First-principles data

formula  case  functional  effective coordination number of Ge  mean bond length at Ge sites [Å]  effective coordination number of Zr  mean bond length at Zr sites [Å]  effective coordination number of O  mean bond length at O sites [Å]
tetragonal (P42/nmc) ZrO2 with Ge on 6.25% of the cation sites  clamped to the polar phase's (001) plane at 0% biaxial strain, in its own lowest orientation, one quasi-random Zr30Ge2O64 cell  r²SCAN+rVV10  4.0  1.792  6.3  2.135  2.9  2.099